First-principles data

Sn, film with its surfaces parallel to the (110) planes, roughly 10 Å in thickness, outermost Sn sites occupied by Si by PBE (remark: doubtful) => density of states within about 0.2 eV of the Fermi level 0.646 states/eV per atom